| Crystal | Case | Functional | Remark | Result |
|---|---|---|---|---|
| a-In–Ga–Zn–O with cation ratio In:Ga:Zn = 5:1:6 | quenched sample no. 2, free of defects | r²SCAN ΔSCF | such values missed their lab check; a learned potential made the glass | change in the mean binding-energy difference O 1s less In 3d (relative to crystalline In2O3) -0.05 eV; change in the mean binding-energy difference O 1s less Ga 2p (relative to crystalline β-Ga2O3) -0.27 eV; change in the mean binding-energy difference O 1s less Zn 2p (relative to crystalline ZnO) -0.49 eV |
| a-In-Zn-O (cation ratio In:Zn = 1:3) | quenched sample no. 1, free of defects | HSE06 ΔSCF on r²SCAN geometries | such values missed their lab check; a learned potential made the glass | change in the mean binding-energy difference O 1s less In 3d (relative to crystalline In2O3) -0.04 eV; change in the mean binding-energy difference O 1s less Zn 2p (relative to crystalline ZnO) -0.55 eV |